DFT results

r2SCAN+rVV10 run on monoclinic NbSb2 (20-1)/trigonal Ti2O (01-11) finished: work per unit area to separate the interface into two free surfaces = 2.28 J m⁻², shortest interfacial contact distance = 2.71 angstrom, work function of NbSb2 minus that of Ti2O = 1.22 eV
r²SCAN run on Al2O3 with a crystalline Cr overlayer, interfacial oxygen 4.5 nm⁻² (remark: a learned potential made the glass; this method failed its lab check) finished: effective workfunction Φ_eff = 4.533 eV